1. SrCa3O4 in No. 221, Ag at the Sr position (AgSr), 1 out of 4: AM05 net spin magnetic moment per cell 1 μ_B, largest single-site spin moment (m_max) 0.339 μ_B
2. Mg3Cd5Te8 in No. 6, neutral vacant Mg site (VMg) (site 3 of 3), calculated in a cell of 32 atoms: TM net spin magnetic moment per cell 1.989 μ_B, largest single-site spin moment (m_max) 0.313 μ_B
3. zinc gallate spinel, Se at the Ga position (SeGa), 1 out of 8: r²SCAN+D3(BJ) net spin magnetic moment per cell 1 μ_B, largest single-site spin moment (m_max) 0.352 μ_B
4. wurtzite cadmium telluride in No. 186, Sn at the Te position (SnTe), 1 out of 18: DD-r²SCANH net spin magnetic moment per cell 2 μ_B, largest single-site spin moment (m_max) 0.468 μ_B